First-principles data

cubic SrF2 [Fm-3m] | PBE (remark: doubtful; without LO-TO splitting) | highest optical phonon frequency at Γ: 279 1/cm; vs measured: highest zone-centre phonon = 383 cm⁻¹ (fluorite, 300 K)
BiNb2PS4 [P-3m1] | WC | DOS near E_F (about ±0.2 eV): 0.300 states/eV per atom
Si4GeC3 [P-43m], -2% biaxial strain parallel to (001) | PET-MAD-S 1.6 (machine-learned potential) | V/N: 12 Å3/atom
BaMnOF4 [Fdd2] | r2SCAN | maximum site-projected spin moment: 2.680 μB
TiCo [Pm-3m], -1.5% biaxial strain in the (001) plane | PBEsol | DOS near E_F (about ±0.2 eV): 1.186 states/eV per atom | average v_F: 3.199 10⁵ m/s | spin polarization P close to the Fermi level: 6.99 % | maximum site-projected spin moment: 0.536 μB | strain energy: 2.367 meV atom⁻¹ | mean in-plane stress (negative in compression): -1.109 GPa
SnGe7Se5Te3 [Pm] | rev-vdW-DF2 | V/N: 26 Å3/atom
cubic BaFeO3 [Pm-3m] | RPBE | DOS near E_F (about ±0.2 eV): 0.232 states/eV per atom | spin polarization P close to the Fermi level: -0.97 % | maximum site-projected spin moment: 3.097 μB
TaS (tantalum sulfide) [P63/mmc] | SevenNet-0 (machine-learned potential) | formation energy: -0.7 eV atom⁻¹